IrAl (space group #221), free-standing [111] NW (diameter 0.44 nm), 6-atom Al₃Ir₃ repeat unit by RPBE on rescaled r2SCAN geometries -> highest atom-resolved magnetic moment 0.38 μB, algebraically smallest magnetic moment on any atom (largest moment defined as positive) 0.00 μB, net total of the atom-resolved magnetic moments (6-atom cell) 1.14 μB
NiAl (space group #221), free-standing [110] NW (diameter 0.61 nm), 10-atom Al₅Ni₅ repeat unit by RPBE on rescaled r2SCAN geometries (remark: functionals differ widely on its moments; its moments gain little, and may vanish with more k-points) -> highest atom-resolved magnetic moment 0.00 μB
CoSi2 (space group Fm-3m), free-standing 0.62 nm diameter [110] nanowire, 9 atoms per repeat, as Co3Si6 by RPBE on rescaled r2SCAN geometries (remark: functionals differ widely on its moments) -> highest atom-resolved magnetic moment 0.60 μB, algebraically smallest magnetic moment on any atom (largest moment defined as positive) 0.00 μB, net total of the atom-resolved magnetic moments (9-atom cell) 1.36 μB
CoAl (space group #221), free-standing [111] NW (diameter 0.84 nm), 24-atom Al₁₂Co₁₂ repeat unit by r2SCAN on rescaled PBEsol geometries -> highest atom-resolved magnetic moment 1.28 μB, algebraically smallest magnetic moment on any atom (largest moment defined as positive) -0.23 μB, net total of the atom-resolved magnetic moments (24-atom cell) 9.48 μB
Co (space group #194), decohesion at a (0001) layer of iron atoms substituting for cobalt, 1 Fe per 4 primitive in-plane unit cells (planar density 4.78 × 10¹⁴ cm⁻²), electrically neutral cell, fracture plane between layers initially 1.98 Å apart by PBEsol -> largest local moment μ_max for a cleavage gap opened by 2.2 Å without relaxation 2.67 μB, max. atomic magnetic moment (rigid cleavage, fully separated) 2.66 μB
Ru (space group #194), freestanding 0.41-nm-thick (11-20)-oriented thin film, number of atomic layers N = 3 by r2SCAN (remark: magnetic here, unlike the bulk, perhaps spuriously; functionals differ widely on its moments) -> highest atom-resolved magnetic moment 0.33 μB, algebraically smallest magnetic moment on any atom (largest moment defined as positive) -0.33 μB, net total of the atom-resolved magnetic moments (6-atom cell) 0.00 μB
Al₃Ti (space group #139), free-standing [100] NW (diameter 0.46 nm), D022 structure, 4 atoms per repeat, as Al3Ti by RPBE on rescaled r2SCAN geometries (remark: functionals differ widely on its moments) -> highest atom-resolved magnetic moment 0.88 μB, algebraically smallest magnetic moment on any atom (largest moment defined as positive) -0.04 μB, net total of the atom-resolved magnetic moments (4-atom cell) 0.90 μB
Rh (space group Fm-3m), free-standing 0.83 nm diameter [100] nanowire, 15 atoms per repeat by r2SCAN (remark: magnetic here, unlike the bulk, perhaps spuriously; functionals differ widely on its moments; a lower magnetic state may have been missed) -> highest atom-resolved magnetic moment 1.14 μB, algebraically smallest magnetic moment on any atom (largest moment defined as positive) 0.77 μB, net total of the atom-resolved magnetic moments (15-atom cell) 15.13 μB
WC (space group #187), freestanding 1.75-nm-thick (11-20)-oriented thin film, number of atomic layers N = 12 by r2SCAN (remark: magnetic here, unlike the bulk, perhaps spuriously; functionals differ widely on its moments) -> highest atom-resolved magnetic moment 0.16 μB, algebraically smallest magnetic moment on any atom (largest moment defined as positive) -0.02 μB, net total of the atom-resolved magnetic moments (24-atom cell) 0.26 μB
Ta (space group #229), free-standing [111] NW (diameter 1.73 nm), 37 atoms in one repeat length by PBEsol on rescaled r2SCAN geometries (remark: functionals differ widely on its moments; its moments gain little, and may vanish with more k-points) -> highest atom-resolved magnetic moment 0.00 μB
Si (space group #227), (111) cleavage through a layer of interstitial Li, 1 Li per 4 primitive in-plane unit cells (planar density 1.95 × 10¹⁴ cm⁻²), electrically neutral cell, fracture plane between layers initially 2.36 Å apart by r2SCAN -> largest local moment μ_max for a cleavage gap opened by 1.4 Å without relaxation 0.06 μB, largest local moment μ_max for a cleavage gap opened by 2.2 Å without relaxation 0.24 μB, max. atomic magnetic moment (rigid cleavage, fully separated) 0.26 μB
Mo2N (space group I41/amd), free-standing 0.57 nm diameter [100] nanowire, 9 atoms per repeat, as Mo6N3 by r2SCAN (remark: partly reconstructed from the ideal cut; magnetic here, unlike the bulk, perhaps spuriously) -> highest atom-resolved magnetic moment 0.30 μB, algebraically smallest magnetic moment on any atom (largest moment defined as positive) -0.11 μB, net total of the atom-resolved magnetic moments (9-atom cell) 0.54 μB